{"formula": "ordered Sn0.2Ge0.8Se", "sg": "C2/m", "xc": "DFT (r2SCAN)", "formation energy [eV/atom]": -0.19}
{"formula": "As3Ga2In4N3", "sg": "P3m1", "xc": "PET-OMat-S (machine-learned potential)", "formation energy [eV/atom]": 0.09}
{"formula": "Mg6Pb2SSe7", "sg": "Cm", "xc": "hybrid DFT (HSE06)", "formation energy [eV/atom]": -1.14}
{"formula": "BaFeLaO6Sr", "sg": "F-43m", "xc": "TM", "remark": "not the ground state", "formation energy [eV/atom]": -2.51}